DFT results

- W2VTa (space group P2/m, #10): PBE crystal density 15.62 g cm⁻³, mean NN distance 2.713 angstrom, a 5.261 angstrom, b 4.472 angstrom, cell parameter along the c axis 5.498 angstrom, interaxial angle β in the conventional cell 99.68 deg